First-principles data

According to r²SCAN+D3(BJ)+SOC, a BiSrAs(001) slab in Cmcm, No. 63 (4.3 Å slab) has an E_vac − E_F of 4.0 eV.

At the rev-vdW-DF2 level, a Bi₂Sr₂O₂Se₃(010) slab in C2/m, No. 12 (6.1 Å slab) (remark: doubtful: it includes the strain energy of another functional's geometry) shows a γ_surf of 0.9 J/m2.

According to HSE06, substitutional Pb on the P site in FePSe in P2₁/c, No. 14 (1/12 substitution) (remark: doubtful: it includes the strain energy of another functional's geometry) has a substitutional energy of 3.0 eV.

According to r²SCAN+D3(BJ)-ATM+SOC, the (101) surface of BaIr2As2 in I4/mmm (15.4 Å film) has a DOS within ~0.2 eV of E_F of 0.380 states/eV per atom.

According to r²SCANh, substitutional Sc on the Pb site in pyrite-type plumbic oxide in Pa3̄, No. 205 (1/8 substitution) has a calculated energy of the lowest unoccupied state relative to the highest occupied state of 0.000 eV, a net magnetic moment of the simulation cell (spin only) of 1 Bohr magnetons and a maximum site-projected spin moment of 0.140 Bohr magnetons.

According to HSE06, a neutral O interstitial in CrPt3 in I4/mmm (32-atom cell, Cr-rich) (remark: doubtful: it includes the strain energy of another functional's geometry) has an E_form of 1.9 eV.

According to r²SCAN+rVV10+SOC, substitutional vanadium on the Zr site in Mo₃Zr₃N₄ in R32, No. 155 (1/12 substitution) has a DOS within ~0.4 eV of E_F of 0.509 states/eV per atom.

According to r2SCAN, substitutional Ag on the Cu site in CuZrGeAs in P4/nmm, No. 129 (1/8 substitution) has a DOS within ~0.4 eV of E_F of 0.164 states/eV per atom.

According to r2SCAN, PtPd6Cd in P4/mmm has a volume per atom of 15 Å3/atom.

At the r2SCAN level, a hexagonal close-packed elemental ruthenium(101̄1) slab (8.2 Å slab) shows a DOS within ~0.2 eV of E_F of 1.090 states/eV per atom.

According to r²SCAN+D3(BJ), In₆TeS₂Se₃ in P3m1, No. 156 has a lattice constant a of 4.026 Å and a length of lattice vector c of 25.13 Å.

At the HSE06 level, calcium pyroselenite in C2/c, No. 15 shows a calculated band gap E_g of 5.1 eV.